DFT results

- Si(001)/SiO<sub>2</sub>/ZrO<sub>2</sub> stack, model's 9 O atoms bonded to two Zr and one Si in the amorphous ZrO2 in a stack: PBEsol on HSE06 geometries (remark: atoms' shifts narrowly missed their lab check; one small model of the interface; includes this model's interface dipole) mean ΔE<sub>B</sub>(O 1s) (initial state, relative to mean E<sub>B</sub> inside amorphous SiO<sub>2</sub> on the channel top surface) 0.10 eV, minimum initial-state ΔBE(O 1s) vs. the interior average of the amorphous SiO<sub>2</sub> on top of the channel -0.29 eV, highest O 1s binding-energy shift in the initial-state approximation, referenced to the average inside the amorphous SiO<sub>2</sub> on top of the channel 0.33 eV
- In<sub>2</sub>O<sub>3</sub> with an amorphous structure, 12 O atoms (those within 4 Å of the defect) at interstitial H (charge -1; as H on metal; nearest metals In at 1.9 Å, In at 2.0 Å, In at 2.8 Å, In at 2.8 Å and In at 3.3 Å): r²SCAN (remark: not checked against measurements; a learned potential made the glass; usually not the lowest form at this charge; without the cell's charged background, about 0.2 eV higher per unit of positive charge) mean initial-state chemical shift in O 1s binding energy with respect to the same sites in the defect-free host -0.07 eV
- InGaZnO<sub>4</sub> with an amorphous structure, 12 non-hydroxyl O atoms (those within 4 Å of the defect) at interstitial H (charge +1; as a hydroxyl; nearest metals Zn at 2.5 Å, Ga at 2.5 Å, In at 2.6 Å, In at 3.4 Å and In at 3.4 Å): r²SCAN (remark: not checked against measurements; a learned potential made the glass; without the cell's charged background, about 0.2 eV higher per unit of positive charge) mean initial-state chemical shift in O 1s binding energy with respect to the same sites in the defect-free host 0.14 eV
- amorphous In-Ga-Zn oxide (In:Ga:Zn = 3:2:1), 10 non-hydroxyl O atoms (those within 4 Å of the defect) at interstitial H (charge -1; as a hydroxyl; nearest metals Zn at 2.5 Å, Ga at 2.5 Å, In at 2.7 Å, In at 2.8 Å and Ga at 3.0 Å): r²SCAN (remark: not checked against measurements; a learned potential made the glass; metals trap two of the electrons, and in HSE06 such forms are almost never as stable as charge +1; without the cell's charged background, about 0.2 eV higher per unit of positive charge) mean initial-state chemical shift in O 1s binding energy with respect to the same sites in the defect-free host -0.09 eV
- amorphous In-Ga-Zn oxide (In:Ga:Zn = 2:1:1), 11 O atoms (those within 4 Å of the defect) at an O vacancy (charge 0; the missing O was bonded to 3 In and 1 Ga; nearest metals In at 1.5 Å, In at 1.9 Å, Ga at 2.4 Å, In at 2.8 Å and Zn at 3.2 Å): r²SCAN (remark: not checked against measurements; a learned potential made the glass; includes a lasting rearrangement of the glass) mean initial-state chemical shift in O 1s binding energy with respect to the same sites in the defect-free host 0.28 eV
- amorphous indium gallium zinc oxide with an atomic ratio of In:Ga:Zn = 1:1:4, 11 O atoms (those within 4 Å of the defect) at interstitial H (charge -1; as H on metal; nearest metals Ga at 1.5 Å, In at 2.3 Å, Zn at 2.5 Å, Zn at 2.5 Å and Zn at 3.1 Å): r²SCAN (remark: not checked against measurements; a learned potential made the glass; usually not the lowest form at this charge; includes a lasting rearrangement of the glass; without the cell's charged background, about 0.2 eV higher per unit of positive charge) mean initial-state chemical shift in O 1s binding energy with respect to the same sites in the defect-free host 0.10 eV
- amorphous In-Zn-O with In:Zn = 1:3, 12 O atoms (those within 4 Å of the defect) at an O vacancy (charge 0; the missing O was bonded to 4 Zn; nearest metals Zn at 1.5 Å, Zn at 1.9 Å, Zn at 2.2 Å, Zn at 2.3 Å and Zn at 3.3 Å): r²SCAN (remark: not checked against measurements; a learned potential made the glass; includes a lasting rearrangement of the glass) mean initial-state chemical shift in O 1s binding energy with respect to the same sites in the defect-free host 0.01 eV
- amorphous In-Zn-O with In:Zn = 1:1, 10 non-hydroxyl O atoms (those within 4 Å of the defect) at interstitial H (charge +1; as a hydroxyl; nearest metals Zn at 2.3 Å, Zn at 2.5 Å, In at 2.7 Å, Zn at 2.7 Å and In at 2.9 Å): r²SCAN (remark: not checked against measurements; a learned potential made the glass; includes a lasting rearrangement of the glass; without the cell's charged background, about 0.2 eV higher per unit of positive charge) mean initial-state chemical shift in O 1s binding energy with respect to the same sites in the defect-free host -0.03 eV
- amorphous Ga-Zn-O with Ga:Zn = 1:1, 13 O atoms (those within 4 Å of the defect) at interstitial H (charge -1; as H on metal; nearest metals Zn at 1.6 Å, Ga at 2.2 Å, Ga at 2.4 Å, Ga at 2.9 Å and Ga at 3.0 Å): r²SCAN (remark: not checked against measurements; a learned potential made the glass; usually not the lowest form at this charge; without the cell's charged background, about 0.2 eV higher per unit of positive charge) mean initial-state chemical shift in O 1s binding energy with respect to the same sites in the defect-free host -0.06 eV
- amorphous indium gallium zinc oxide with an atomic ratio of In:Ga:Zn = 4:1:1, 102 O atoms, defect-free quenched configuration #3: r²SCAN (remark: not checked against measurements; a learned potential made the glass) mean initial-state 1s binding energy of the 22 O atoms bound to 3 In and 1 Zn minus that of all O atoms 0.12 eV, mean initial-state ΔE<sub>B</sub>(O 1s) for the 13 sites with O–In coordination number 4 (zero at the mean of all O sites) -0.09 eV, initial-state ⟨ΔE<sub>B</sub>⟩ for O 1s (3 sites coordinated by 1 In, 1 Ga and 2 Zn, relative to ⟨E<sub>B</sub>⟩ of all O sites) 0.43 eV
- amorphous Al2O3 on ZnO(11-20), model's 2 O atoms bonded to two Al in the amorphous Al2O3 in a stack: PBEsol on HSE06 geometries (remark: atoms' shifts narrowly missed their lab check; one small model of the interface; includes this model's interface dipole) ⟨ΔE<sub>B</sub>⟩ of O 1s (initial state, zero at the mean line inside the ZnO) -1.81 eV, minimum O 1s binding-energy shift in the initial-state approximation, referenced to the mean line inside the ZnO -1.83 eV, max. initial-state O 1s CLS (vs. ZnO-interior average) -1.80 eV
- amorphous In-Ga oxide (In:Ga = 2:1), 14 O atoms (those within 4 Å of the defect) at an O vacancy holding one H (charge +1; as H on metal; the missing O was bonded to 2 In and 1 Ga; nearest metals In at 2.0 Å, In at 2.1 Å, Ga at 2.8 Å, In at 3.1 Å and Ga at 3.2 Å): r²SCAN (remark: not checked against measurements; a learned potential made the glass; includes a lasting rearrangement of the glass; without the cell's charged background, about 0.2 eV higher per unit of positive charge) mean initial-state chemical shift in O 1s binding energy with respect to the same sites in the defect-free host -0.01 eV
- amorphous In-Zn-O with In:Zn = 1:2, 13 O atoms (those within 4 Å of the defect) at an O vacancy holding one H (charge +1; as H on metal; the missing O was bonded to 3 In and 1 Zn; nearest metals Zn at 2.1 Å, In at 2.1 Å, In at 2.6 Å, In at 3.1 Å and In at 3.2 Å): r²SCAN (remark: not checked against measurements; a learned potential made the glass; without the cell's charged background, about 0.2 eV higher per unit of positive charge) mean initial-state chemical shift in O 1s binding energy with respect to the same sites in the defect-free host 0.09 eV
- amorphous In-Ga-O with In:Ga = 3:1, 13 O atoms (those within 4 Å of the defect) at an O vacancy (charge 0; the missing O was bonded to 3 In and 1 Ga; nearest metals In at 1.9 Å, In at 2.2 Å, In at 2.5 Å, Ga at 3.1 Å and Ga at 3.5 Å): r²SCAN (remark: not checked against measurements; a learned potential made the glass; it may ionize in a larger cell; includes a lasting rearrangement of the glass) mean initial-state chemical shift in O 1s binding energy with respect to the same sites in the defect-free host -0.21 eV
- amorphous indium gallium zinc oxide with an atomic ratio of In:Ga:Zn = 1:1:2, 10 O atoms (those within 4 Å of the defect) at an O vacancy (charge +2; the missing O was bonded to 1 Ga and 2 Zn; nearest metals Zn at 2.4 Å, Zn at 2.5 Å, Ga at 3.0 Å, Zn at 3.6 Å and Zn at 3.6 Å): r²SCAN (remark: not checked against measurements; a learned potential made the glass; without the cell's charged background, about 0.2 eV higher per unit of positive charge) mean initial-state chemical shift in O 1s binding energy with respect to the same sites in the defect-free host 0.27 eV
- amorphous indium gallium zinc oxide with an atomic ratio of In:Ga:Zn = 10:1:1, 105 O atoms, defect-free quenched configuration #1: r²SCAN (remark: not checked against measurements; a learned potential made the glass) mean initial-state ΔE<sub>B</sub>(O 1s) for the 36 sites with O–In coordination number 4 (zero at the mean of all O sites) 0.03 eV
- amorphous Ga-Zn-O with Ga:Zn = 1:2, 13 non-hydroxyl O atoms (those within 4 Å of the defect) at interstitial H (charge +1; as a hydroxyl; nearest metals Zn at 2.5 Å, Zn at 2.5 Å, Zn at 2.7 Å, Zn at 2.9 Å and Zn at 3.2 Å): r²SCAN (remark: not checked against measurements; a learned potential made the glass; includes a lasting rearrangement of the glass; without the cell's charged background, about 0.2 eV higher per unit of positive charge) mean initial-state chemical shift in O 1s binding energy with respect to the same sites in the defect-free host 0.00 eV
- amorphous Ga-Zn oxide (Ga:Zn = 5:1), 19 non-hydroxyl O atoms (those within 4 Å of the defect) at an O vacancy holding two H (charge +2; as one H on metal and a hydroxyl; the missing O was bonded to 3 Ga; nearest metals Ga at 1.8 Å, Ga at 1.9 Å, Ga at 2.2 Å, Ga at 3.4 Å and Ga at 3.7 Å): r²SCAN (remark: not checked against measurements; a learned potential made the glass; without the cell's charged background, about 0.2 eV higher per unit of positive charge) mean initial-state chemical shift in O 1s binding energy with respect to the same sites in the defect-free host 0.28 eV
- amorphous In-Ga-O with In:Ga = 1:1, 15 non-hydroxyl O atoms (those within 4 Å of the defect) at interstitial H (charge +1; as a hydroxyl; nearest metals Ga at 2.3 Å, Ga at 2.3 Å, Ga at 2.5 Å, Ga at 2.9 Å and In at 3.2 Å): r²SCAN (remark: not checked against measurements; a learned potential made the glass; without the cell's charged background, about 0.2 eV higher per unit of positive charge) mean initial-state chemical shift in O 1s binding energy with respect to the same sites in the defect-free host 0.27 eV
- a-Hf<sub>0.5</sub>Zr<sub>0.5</sub>O<sub>2</sub> on a-SiO<sub>2</sub>, model's 9 O atoms bonded to two Hf and two Zr in the amorphous Hf0.5Zr0.5O2 in a stack: PBEsol on HSE06 geometries (remark: atoms' shifts narrowly missed their lab check; one small model of the interface) avg. initial-state O 1s CLS vs. mean BE in the a-Hf<sub>0.5</sub>Zr<sub>0.5</sub>O<sub>2</sub> interior 0.29 eV, lowest value of the initial-state O 1s core-level shift (CLS) with the mean line inside the a-Hf<sub>0.5</sub>Zr<sub>0.5</sub>O<sub>2</sub> layer taken as zero 0.01 eV, maximum initial-state O 1s core-level shift relative to the mean line inside the amorphous Hf<sub>0.5</sub>Zr<sub>0.5</sub>O<sub>2</sub> 0.51 eV
- amorphous In-Ga-Zn oxide (In:Ga:Zn = 1:3:2), 10 non-hydroxyl O atoms (those within 4 Å of the defect) at interstitial H (charge -1; as a hydroxyl; nearest metals Zn at 2.3 Å, Ga at 2.4 Å, Ga at 2.4 Å, In at 2.8 Å and In at 3.2 Å): r²SCAN (remark: not checked against measurements; a learned potential made the glass; metals trap two of the electrons, and in HSE06 such forms are almost never as stable as charge +1; includes a lasting rearrangement of the glass; without the cell's charged background, about 0.2 eV higher per unit of positive charge) mean initial-state chemical shift in O 1s binding energy with respect to the same sites in the defect-free host 0.16 eV
- amorphous In-Ga-Zn oxide (In:Ga:Zn = 1:2:1), 12 non-hydroxyl O atoms (those within 4 Å of the defect) at interstitial H (charge -1; as a hydroxyl; nearest metals Ga at 2.4 Å, In at 2.5 Å, Ga at 3.0 Å, In at 3.3 Å and Ga at 3.3 Å): r²SCAN (remark: not checked against measurements; a learned potential made the glass; metals trap two of the electrons, and in HSE06 such forms are almost never as stable as charge +1; includes a lasting rearrangement of the glass; without the cell's charged background, about 0.2 eV higher per unit of positive charge) mean initial-state chemical shift in O 1s binding energy with respect to the same sites in the defect-free host -0.09 eV
- amorphous indium gallium zinc oxide with an atomic ratio of In:Ga:Zn = 5:1:6, 11 non-hydroxyl O atoms (those within 4 Å of the defect) at interstitial H (charge -1; as a hydroxyl; nearest metals Zn at 2.4 Å, Zn at 2.5 Å, Zn at 2.5 Å, Ga at 2.7 Å and In at 2.8 Å): r²SCAN (remark: not checked against measurements; a learned potential made the glass; it may ionize in a larger cell; metals trap two of the electrons, and in HSE06 such forms are almost never as stable as charge +1; includes a lasting rearrangement of the glass; without the cell's charged background, about 0.2 eV higher per unit of positive charge) mean initial-state chemical shift in O 1s binding energy with respect to the same sites in the defect-free host -0.10 eV
- amorphous In-Ga-Zn oxide (In:Ga:Zn = 1:3:6), 12 O atoms (those within 4 Å of the defect) at an O vacancy (charge 0; the missing O was bonded to 1 Ga and 3 Zn; nearest metals Zn at 1.5 Å, Zn at 1.6 Å, Zn at 1.9 Å, Ga at 2.6 Å and Zn at 3.1 Å): r²SCAN (remark: not checked against measurements; a learned potential made the glass; includes a lasting rearrangement of the glass) mean initial-state chemical shift in O 1s binding energy with respect to the same sites in the defect-free host -0.01 eV